Simulation summary

1. gas-phase dissociative ionization e⁻ + CH2=CMeCOOMe → CH3C(CH2)C(O)OCH2⁺ + H + 2 e⁻, parent molecule: methyl methacrylate: B2GP-PLYP-D3(BJ)//ωB97X-D3(BJ) (remark: this method's mean absolute error is over its lab check's limit) thermodynamic threshold energy at 0 K 11.09 eV
2. gas-phase ion-pair formation e⁻ + InMe2(vinyl) → InMe2⁺ + C2H3⁻ + e⁻: CCSD(T)//ωB97X-D3(BJ) (remark: not checked against measurements) thermodynamic threshold energy at 0 K 8.29 eV
3. reaction SF4Cl(g) + e⁻ → SF4⁺(g) + Cl⁻(g) + e⁻: CCSD(T)//ωB97X-D3(BJ) (remark: not checked against measurements) thermodynamic threshold energy at 0 K 8.37 eV
4. the gas-phase dissociative electron attachment e⁻ + Pd(PMe3) → Pd⁻ + PMe3: r2SCAN-D4//ωB97X-D3(BJ) (remark: not checked against measurements) thermodynamic threshold energy at 0 K 1.70 eV
5. S-loss channel forming MoF3⁻ in DEA to gaseous MoSF3: PBE0-D3(BJ)//ωB97X-D3(BJ) (remark: not checked against measurements; a ground state's spin is unsure) thermodynamic threshold energy at 0 K 2.59 eV
6. gas-phase dissociative electron attachment e⁻ + AlMe2F → AlMeF + CH3⁻: PBE0-D3(BJ)//ωB97X-D3(BJ) (remark: not checked against measurements) thermodynamic threshold energy at 0 K 3.49 eV
7. gas-phase dissociative electron attachment e⁻ + SiBr(OMe)3 → SiBr(OMe)2 + OCH3⁻: B2GP-PLYP-D3(BJ)//ωB97X-D3(BJ) (remark: not checked against measurements) thermodynamic threshold energy at 0 K 3.66 eV
8. gas-phase ion-pair formation e⁻ + GaMe(OMe)2 → GaMe(OMe)⁺ + OCH3⁻ + e⁻: r2SCAN-D4//ωB97X-D3(BJ) (remark: not checked against measurements) thermodynamic threshold energy at 0 K 8.90 eV